Formula	Symmetry	Method	Absorption cross section per unit volume of a small sphere in water from 400 to 700 nm [μm²/μm³]	Absorption cross section per unit volume of a small sphere in water from 700 to 1350 nm [μm²/μm³]
Ta2NiSe4S2	C2/m, #12	r2SCAN+rVV10	10	5.3